Computed values

Q: What does r²SCAN shifted to the HSE06 gap give for cubic ZnBe₃Te₄ [P4̄3m]?
A: The refractive index at long wavelengths is 2.62, the electronic permittivity is 6.87, the refractive index at 589 nm is 2.79, the onset of direct absorption at 1 per μm is 3.31 eV, the calculated onset above band gap is 0.60 eV and the onset of direct absorption at 10 per μm is 4.18 eV.

Task: estimate the r2SCAN meta-GGA result for orthorhombic Li₄Gd₃Pb₄ [Immm].
Answer: electrons per atom (filled shells, Pb 6p) 3.3 and band centre from the Fermi level (filled shells, Pb 6p) -1.70 eV

Q: What does r2SCAN meta-GGA give for monoclinic Cs₃Mo₂O₈H [C2/m]?
A: The mean electron effective mass is 4.10 electron masses.

Q: What does r²SCAN+rVV10 give for hexagonal NaSnP [P6₃mc]?
A: The gap slope with pressure is -29.6 meV/GPa, the calculated gap slope with log volume is 1.00 eV, the calculated least direct gap slope with log volume is -3.72 eV and the hydrostatic bulk modulus is 33.9 GPa.

Q: What does r2SCAN meta-GGA give for orthorhombic CaB₄S₇ [Pmn2₁]?
A: The nearest neighbours (B–S) is 1.90 Å and the nearest neighbours (Ca–S) is 2.94 Å.

Task: estimate the HSE06 hybrid DFT result for IrP3O9 [P-1].
Answer: calculated least direct gap 4.27 eV, calculated band gap with spin-orbit coupling 4.10 eV and calculated least direct gap with spin-orbit coupling 4.16 eV

Q: What does r2SCAN meta-GGA give for orthorhombic SrCu₂Se₂ [Pnma]?
A: The energy above hull is 35 meV/atom, the cohesive energy is 3.94 eV/atom and the density is 6.06 g/cm³.

Task: estimate the r2SCAN meta-GGA result for tetragonal VInSn₄ [P4/mcc].
Answer: field gradient Vzz (V) -3.41 ×10²¹ V/m², field gradient's asymmetry (V) 0.00, quadrupole coupling size (V) 4.29 MHz, highest NQR line (V) 0.919 MHz, field gradient Vzz (In) -2.95 ×10²¹ V/m² and field gradient's asymmetry (In) 0.00

Task: estimate the r²SCAN+U result for Ni3Mo2O8(TeO3) [C2/m].
Answer: electrons per atom (filled shells, Ni 3d) 8.2, band centre from the valence band top (filled shells, Ni 3d) -2.49 eV, electrons per atom (filled shells, Mo 4d) 3.3, band centre from the valence band top (filled shells, Mo 4d) -4.54 eV, electrons per atom (filled shells, Te 5s) 1.3 and band centre from the valence band top (filled shells, Te 5s) -8.17 eV

Task: estimate the r2SCAN meta-GGA result for tetragonal Sc₃Ru₂Sn [P4/mmm].
Answer: plasma frequency 4.49 eV, rms Fermi velocity 6.40 ×10⁵ m/s, resistivity times mean free path 16.2 ×10⁻¹⁶ Ω m², lowest plasma frequency 3.85 eV, highest plasma frequency 4.78 eV and resistivity times mean free path along best axis 14.5 ×10⁻¹⁶ Ω m²

Q: What does r2SCAN meta-GGA give for Sc5Ga4Al [P4/mmm]?
A: The mean Bader basin volume (Sc) is 12.3 Å³, the mean Bader basin volume (Ga) is 25.0 Å³ and the mean Bader basin volume (Al) is 25.4 Å³.

Q: What does r2SCAN meta-GGA give for orthorhombic WFe₂B [Cmcm]?
A: The mean Bader basin volume (W) is 14.0 Å³, the mean Bader basin volume (Fe) is 10.0 Å³ and the mean Bader basin volume (B) is 8.5 Å³.